DFT results

Compound, Case, Theory, Remark, Thermochemical reaction threshold ΔE(0 K) [eV]
polar dissociation of an isolated Mo(CO)₅(OH₂) molecule to Mo(CO)₅⁻ and H₂O⁺ by electron impact, -, PBE0-D3(BJ)//ωB97X-D3(BJ), not checked against measurements, 11.15
the gas-phase dissociative electron attachment e⁻ + TiCl(NH2)3 → Ti(NH2)3⁻ + Cl, -, ωB97M-V//ωB97X-D3(BJ), not checked against measurements; a ground state's spin is unsure; spin-contaminated, 4.52
gas-phase dissociative ionization e⁻ + CuCp(C2Me2) → Cu(C2Me2) + Cp⁺ + 2 e⁻, C2Me2: 2-butyne, ωB97M-V//ωB97X-D3(BJ), not checked against measurements, 11.85
gas-phase ion-pair formation e⁻ + MoO2(NEt2) → MoO(NEt2)⁺ (rearranged) + O⁻ + e⁻, -, B2GP-PLYP-D3(BJ)//ωB97X-D3(BJ), not checked against measurements, 12.09
loss of Br⁻ from ReBr₄ on gas-phase electron attachment to leave neutral ReBr₃, -, CCSD(T)//ωB97X-D3(BJ), not checked against measurements, -0.67
gas-phase dissociative ionization e⁻ + SiH2(nBu) → SiH2⁺ + nBu + 2 e⁻, -, r2SCAN-D4//ωB97X-D3(BJ), not checked against measurements, 11.61
the gas-phase dissociative ionization e⁻ + Rh(MeCp)(CO) → Rh(MeCp) + CO⁺ + 2 e⁻, -, PBE0-D3(BJ)//ωB97X-D3(BJ), not checked against measurements; a ground state's spin is unsure, 16.09
loss of H⁻ from GaH₂(AsH₃) on gas-phase electron attachment to leave neutral GaH(AsH₃), -, ωB97M-V//ωB97X-D3(BJ), not checked against measurements, 1.00
gas-phase dissociative electron attachment e⁻ + Si(NMe2)(OEt) → Si(OEt) + NMe2⁻, -, PBE0-D3(BJ)//ωB97X-D3(BJ), not checked against measurements, 3.41
gas-phase ion-pair formation e⁻ + GaBr3(SMe2) → GaBr3⁻ + Me2S⁺ + e⁻, -, PBE0-D3(BJ)//ωB97X-D3(BJ), not checked against measurements, 7.55
the gas-phase dissociative electron attachment e⁻ + CHBrI2 → CHBrI⁻ + I, -, CCSD(T)//ωB97X-D3(BJ), not checked against measurements, 0.05
the gas-phase dissociative electron attachment e⁻ + WCl5(OH) → WCl5 + OH⁻, -, PBE0-D3(BJ)//ωB97X-D3(BJ), not checked against measurements, 1.25
gas-phase dissociative ionization e⁻ + RhCp(C2H4)(CO) → RhCp(C2H4)⁺ + CO + 2 e⁻, -, B2GP-PLYP-D3(BJ)//ωB97X-D3(BJ), not checked against measurements, 9.04
"dissociative electron ionisation of an isolated Si(SH)₃ molecule into Si(SH)₂⁺, neutral SH and 2 outgoing electrons", -, CCSD(T)//ωB97X-D3(BJ), not checked against measurements, 10.60
gas-phase dissociative electron attachment e⁻ + Hguan → CH3CHNHC(N(CH3)2)NCH(CH3)2 + CH3⁻, "parent molecule: N,N'-diisopropyl-N'',N''-dimethylguanidine", ωB97M-V//ωB97X-D3(BJ), not checked against measurements, 3.46
the gas-phase dissociative ionization e⁻ + RhCp(CO)(SMe2) → RhCp(CO) + Me2S⁺ + 2 e⁻, -, B2GP-PLYP-D3(BJ)//ωB97X-D3(BJ), not checked against measurements; a ground state's spin is unsure, 10.50
gas-phase dissociative ionization e⁻ + MoCpH(CO)2 → MoCp(CO)2⁺ + H + 2 e⁻, -, r2SCAN-D4//ωB97X-D3(BJ), not checked against measurements; a ground state's spin is unsure, 9.69
gas-phase ion-pair formation e⁻ + Zn(Me-amd)2 → Zn(Me-amd)⁺ + Me-amd⁻ + e⁻, "Me-amd: N,N'-dimethylacetamidinato", PBE0-D3(BJ)//ωB97X-D3(BJ), not checked against measurements, 8.56
gas-phase dissociative electron attachment e⁻ + AlMeF2 → AlF2 + CH3⁻, -, PBE0-D3(BJ)//ωB97X-D3(BJ), not checked against measurements, 3.57
gas-phase DEA channel Rh(SiH₃)(CO)₂ + e⁻ → Rh(CO)₂ + SiH₃⁻, -, B2GP-PLYP-D3(BJ)//ωB97X-D3(BJ), not checked against measurements, 1.79
the gas-phase dissociative electron attachment e⁻ + PCl5 → PCl4 + Cl⁻, -, CCSD(T)//ωB97X-D3(BJ), not checked against measurements, -1.14
gas-phase dissociative ionization e⁻ + InBr3(NHMe2) → InBr3 + HNMe2⁺ + 2 e⁻, -, r2SCAN-D4//ωB97X-D3(BJ), not checked against measurements, 9.35
gas-phase dissociative ionization e⁻ + Ru(allyl)Br → RuBr⁺ + allyl + 2 e⁻, -, r2SCAN-D4//ωB97X-D3(BJ), not checked against measurements, 11.14
gas-phase dissociative electron attachment e⁻ + SiH(NsBu2) → Si(NsBu2)⁻ + H, -, ωB97M-V//ωB97X-D3(BJ), not checked against measurements; a ground state's spin is unsure, 3.16